perovskite BaTiO3 with 1 La for Ba and 1 Sc for Ti in 8 formula units, one quasi-random cell, stress-free, space group R3m
functional: r²SCAN+rVV10
remark: not checked against measurements
average length of the bonds to scandium: 2.094 angstrom
shortest bond distance involving scandium: 2.080 angstrom
Sc effective coordination number: 6
largest Sc displacement magnitude u<sub>max</sub> from ideal positions: 0.07 angstrom
largest O displacement magnitude u<sub>max</sub> from ideal positions: 0.13 angstrom

Ruddlesden-Popper Sr<sub>4</sub>Ti<sub>3</sub>O<sub>10</sub> with 1 La_Sr + 1 Sc_Ti in a supercell of 2 formula units, space group P1, fully optimized lattice, most stable atomic arrangement found
functional: r²SCAN+rVV10
remark: not checked against measurements; the Ruddlesden-Popper cell can't hold tilts that may lower it
average length of the bonds to scandium: 2.061 angstrom
shortest bond distance involving scandium: 2.048 angstrom
Sc effective coordination number: 6
largest Sc displacement magnitude u<sub>max</sub> from ideal positions: 0.04 angstrom
largest O displacement magnitude u<sub>max</sub> from ideal positions: 0.44 angstrom